DFT results

At the optB88-vdW//r2SCAN+rVV10 level, MoOCl4 adsorbed on amino-functionalized HfO2(001) (monoclinic phase, μ-NH2 coverage 3.8/nm², μ-OH coverage 3.8/nm²) (1.06 nm² surface unit cell) (remark: not checked against measurements; the slab has a lower form) shows a molecular adsorption energy (negative if bound) of -1.15 eV.